At the r²SCAN+rVV10 level, trigonal NbSeTe [P3m1] shows an interband ε_2 averaged over 800–2500 nm of 19.
At the r²SCAN level, rhombohedral Ga4LaRh2Ru [R-3m] shows an interband ε_2 averaged over 800–2500 nm of 27.
At the r²SCAN level, tetragonal RuZr5 [P4/mmm] shows an interband ε_2 averaged over 800–2500 nm of 48.
According to r²SCAN, trigonal Cu2Pt7 [P-31m] has an interband ε_2 averaged over 800–2500 nm of 56.
At the r²SCAN level, orthorhombic BiPd3 [Pmmn] shows an interband ε_2 averaged over 800–2500 nm of 42.
According to r²SCAN, hexagonal Al3Ni2Sc [P6/mmm] has an interband ε_2 averaged over 800–2500 nm of 38.
According to r²SCAN, La2In3Ga [Fmmm] has an interband ε_2 averaged over 800–2500 nm of 19.
According to r²SCAN, orthorhombic Au5Cu2Pt [Pbam] has an interband ε_2 averaged over 800–2500 nm of 36.
At the r²SCAN level, orthorhombic IrRh2V [Cmcm] shows an interband ε_2 averaged over 800–2500 nm of 47.
According to r²SCAN, hexagonal AlSiY [P-6m2] has an interband ε_2 averaged over 800–2500 nm of 41.
At the r²SCAN level, HfTi4Rh5 [P4/mmm] shows an interband ε_2 averaged over 800–2500 nm of 34.
At the r²SCAN level, tetragonal AsGe3La2Ni4 [P4mm] shows an interband ε_2 averaged over 800–2500 nm of 19.
According to r²SCAN, monoclinic As2P3Sc6Se [C2/m] has an interband ε_2 averaged over 800–2500 nm of 4.7.
According to r²SCAN, monoclinic IrLa4Ru [C2/c] has an interband ε_2 averaged over 800–2500 nm of 34.
According to r²SCAN, hexagonal Mo13P9Sc [P-6m2] has an interband ε_2 averaged over 800–2500 nm of 51.
At the r²SCAN level, tetragonal Rh4Zn3Zr [P4/mmm] shows an interband ε_2 averaged over 800–2500 nm of 25.